[r2SCAN+rVV10] Mo-on-Si substitution near the interface between an amorphous SiO₂ overlayer and a MoS₂ monolayer, interface 2, depth 5.3 Å into a-SiO₂, 4 oxygen neighbors (remark: one site in one model; the same calculation in HSE06 missed its lab check): energy separation from the monolayer MoS₂ VBM up to the (+1/0) transition level = 0.53 eV